SevenNet-l3i5 (machine-learned potential) run on L12 CrNi3 in Pm-3m, +2% uniaxial strain along [001] finished: softest optical mode frequency at q = 0 (negative if unstable) = 155.9 1/cm
r2SCAN+D3(BJ)+SOC run on rhombohedral Pt1 S6 Sn1 Ti1 in R3, P = 4 GPa finished: cell volume per atom = 18.9 Å^3/atom